| Compound | Case | Theory | Remark | Ge doping energy ΔE with uptake of GeO$_2$ (rutile) and release of ZrO$_2$ (monoclinic) [eV per Ge] |
|---|---|---|---|---|
| slab model of the monoclinic ZrO$_2$ ($\bar{1}$11) surface (P21/c, free-standing, 6 cation layers) | with 2 H2O taken up on each face, doped with 1 Ge for Zr per 44 Å² cell, dopants in the second cation layer | r²SCAN+rVV10 | not checked against measurements | 1.016 |